Within r²SCAN, Ni2Sc4C5 in Pmm2, No. 25 is found to have a PDOS(EF) of scandium 3d orbitals per eV per atom of Sc of 0.29, a PDOS(EF) of nickel 3d orbitals per eV per atom of Ni of 0.19 and a PDOS(EF) of carbon 2p orbitals per eV per atom of C of 0.12.

Within r²SCAN, Al3In8Sr3 in Immm, No. 71 is found to have a PDOS(EF) of strontium 4d orbitals per eV per atom of Sr of 0.35, a PDOS(EF) of indium 5s orbitals per eV per atom of In of 0.079, a PDOS(EF) of indium 5p orbitals per eV per atom of In of 0.27 and a PDOS(EF) of aluminum 3p orbitals per eV per atom of Al of 0.25.